Computed values

amorphous InGaZnO4 with a low mass density of 5.24 g cm⁻³, Zn atom (neighbours O at 1.91, 1.96, 1.97 and 2.17 Å; nearest metal Zn at 3.02 Å; 2.62 Å from the defect) at interstitial H (charge +1; as a hydroxyl; nearest metals Zn at 2.4 Å, In at 2.6 Å, Zn at 2.6 Å, Zn at 2.8 Å and In at 2.9 Å) by DFT (r2SCAN) (remark: not checked against measurements; a learned potential made the glass; without the cell's charged background, about 0.2 eV higher per unit of positive charge; with the core hole its sign may differ) => initial-state Zn 1s binding-energy shift (relative to its element's mean in the defect-free film) 0.32 eV, initial-state Zn 1s binding-energy shift (relative to the same atom without the defect) 0.67 eV